[PBE] trigonal Al6PAs3Sb2 [No. 156], P = 4 GPa: harmonic average of the effective mass of holes over crystal directions = 0.278 m₀